Computed values

According to DFT (PBE), orthorhombic PdCuSn8 [C222] has a softest optical mode frequency at q = 0 (negative if unstable) of 35.65 cm⁻¹. At the DFT (PBE) level, tetragonal Pb2SnTiO6 [P4mm] shows a softest optical mode frequency at q = 0 (negative if unstable) of 22.32 cm⁻¹, a mean electronic dielectric constant ε∞ of 6.209, a directionally averaged long-wavelength refractive index of 2.492 and a birefringence (ne − no) of -0.101. According to DFT (PBE), tetragonal CSi3 [P-4m2] (P = 6 GPa) has a softest optical mode frequency at q = 0 (negative if unstable) of 177.8 cm⁻¹. At the SevenNet-l3i5+D3(BJ) (machine-learned potential) level, monoclinic ordered W0.5Mo0.5SSe [Pm] (-1.5% biaxial strain parallel to (001)) shows a softest optical mode frequency at q = 0 (negative if unstable) of 104.2 cm⁻¹.